| compound | space group | functional | result |
|---|---|---|---|
| Ba2Au3Ga5 | No. 72 | r²SCAN | computed band gap 0.00 eV |
| Zr2Nb6MoPb | No. 123 | anisotropic Eliashberg theory in r2SCAN | superconducting temperature by anisotropic Eliashberg theory in r2SCAN 8.7 K |